## ordered ScSn2.5Ge0.5 (Amm2)
PET-MAD-S 1.6 (machine-learned potential) results
remark: doubtful: the cell and its end members may not have kept one structure
formation energy referenced to the P63/mmc phases of ScGe3 and ScSn3: -47.14 meV atom⁻¹

## ScSn2Ge (Cmcm)
LDA results
remark: doubtful: it includes the strain energy of another functional's geometry
formation energy referenced to the P63/mmc phases of ScGe3 and ScSn3: 9.869 meV atom⁻¹